Calculated properties

* Rb4I7Cl [Amm2]: r2SCAN (remark: doubtful: the cell and its end members may not have kept one structure) energy of mixing from RbCl2 and RbI2 in the I4/mmm structure 17.15 meV/atom